* Ge5C3 [P-43m]: PBEsol B_0 135 GPa
* hcp Co [P63/mmc]: PBEsol DOS near E_F (about ±0.2 eV) 0.839 states/eV per atom, average Fermi velocity 3.784 10⁵ m/s, spin polarisation of the electronic states near the Fermi level -61.18 %, VRH shear modulus G 121.0 GPa, Young's modulus (Voigt–Reuss–Hill average) 311.4 GPa, elastic stiffness coefficient c11 412.9 GPa; vs experiment: shear modulus 75 GPa, Young's modulus 211 GPa (modulus in tension), C11 306.28 GPa (α (hcp), single crystal, 298 K, adiabatic)
* Ge1 Ir2 Pd2 Si3 [Pm]: LAK DOS near E_F (about ±0.2 eV) 0.201 states/eV per atom
* Ga3 N8 V3 [P-6], (0001) in-plane biaxial strain of +1%: PET-OMAD-S (machine-learned potential) total energy per atom referenced to zero strain 1.959 meV atom⁻¹, average in-plane stress (σ_xx + σ_yy)/2 (tensile > 0) 2.432 GPa
* S4 Sb1 V1 [P-6m2], ferromagnetic (10-10) planes stacked antiferromagnetically: PBE+D3(BJ) maximum spin magnetic moment on a single atom 0.134 μ_B, total energy referenced to the ferromagnetically initialised calculation 35.84 meV per V atom
* CdHgAsBr [R3m], -3.6% uniaxial strain along [0001], other dimensions held: r2SCAN total energy per atom referenced to zero strain 6.920 meV atom⁻¹, σ_uniaxial (tensile > 0) -1.973 GPa
* Mo1 N3 Nb2 [Immm]: LAK DOS near E_F (about ±0.2 eV) 0.552 states/eV per atom
* KSrIn3P4 [P-43m]: PBE enthalpy of formation -0.13 eV/atom